DFT results

Formula	Space group	Case	Functional	Result
clean Ge(100)-p(2×2) with buckled dimers	-	surface Ge atom (bonded to 3 Ge, and to C of the adsorbate; 0.5 Å below the adsorbate-free surface's top heavy atom) beside intact adsorbed hexafluorobutadiene, θ = 0.78 nm⁻²	r²SCAN on r²SCAN+rVV10 geometries	Ge Bader charge (ground state) 0.33 e; q_Bader(Ge) with the core hole (hole charge included) 0.02 e
cubic Mo3Si	Pm-3n	Ge(Si) center	r2SCAN	QTAIM atomic charge q(Ge) -0.65 e; μ(Ge) 0 μB; V_rel 1.8 Å³; d_min(Ge-Mo) 2.75 Å